Simulation summary

- amorphous SiO2 with 4.1 OH per nm², dimethylbis(methylcyclopentadienyl)hafnium adsorbed, 1.45 nm² cell, gas at 10 Pa: transition-state theory on ωB97M-V//r2SCAN+rVV10 (remark: not checked against measurements; one patch of a glass that a learned potential made; the slab has a lower form) log10 of the equilibrium fractional coverage by the intact molecule, ignoring reactions (250 °C) -3.7